HSE06's form (at 32% exact exchange) with spin-orbit coupling gives Mg2SeS (P-4m2) (donors: 5, acceptors: 5, bias: 0.3, share: 32) a calculated excess of its least direct gap over that gap of 0.00 eV and a density-of-states mass of the n side's electrons of 0.26 mₑ.
HSE06 with spin-orbit coupling predicts that rhombohedral AlSiP (R3m) (plane: (0 1 2), donors: 5, acceptors: 5, bias: 0.3) has a calculated excess of its least direct gap over that gap of 0.84 eV and a density-of-states mass of the n side's electrons of 1.63 mₑ.
HSE06 with spin-orbit coupling gives rhombohedral RbZn4P3 (rubidium zinc phosphide) (R-3m) (donors: 5, acceptors: 5, bias: 0.3) a calculated excess of its least direct gap over that gap of 0.10 eV and a density-of-states mass of the n side's electrons of 1.69 mₑ.
r2SCAN with spin-orbit coupling gives orthorhombic intermetallic Sr2Sn (Pnma) (donors: 5, acceptors: 5, bias: 0.3) a calculated excess of its least direct gap over that gap of 0.00 eV and a density-of-states mass of the n side's electrons of 0.37 mₑ.